We ran r2SCAN meta-GGA on the complex of substitutional Ti_Mo with off-centre F_Mo in Mo [No. 229] (108-site supercell) and found that its Ti-F distance (in the most stable configuration found) is 2.07 Å.